First-principles data

* SiOCH, modeled as methylated amorphous SiO₂ with 2.8 Si-CH₃ and 1.4 OH per nm², (1,3-cyclohexadiene)(p-cymene)ruthenium adsorbed on a full inhibitor layer of acetic acid (bound by AcOH + OH* → C2H3O2* + H2O; 0.7 per nm²), surface cell area 1.45 nm²: rev-vdW-DF2//r2SCAN+rVV10 (remark: not checked against measurements; one patch of a glass that a learned potential made; the slab may have a lower form) E_ads of the molecule (negative = bound) -0.70 eV